Compound & Space group & System & Method & Remark & ²⁵Mg quadrupolar coupling constant C$_Q$ [MHz] & ∫(ρ↑ − ρ↓) dV over the atom's Voronoi cell [electrons] \\
\hline
magnesia & No. 225 & Ga–H complex (Ga$_{\mathrm{Mg}}$–H$_{\mathrm{i}}$), charge +1, spin 1/2, about C4v symmetry, nucleus: Mg with 6 O at 2.08 to 2.12 Å, 4.46 Å from the atom with the most spin, mean of 4 alike & DD-PBE0 on HSE06 geometries & this charge is never the stable one & -1.06 & 0.006 \\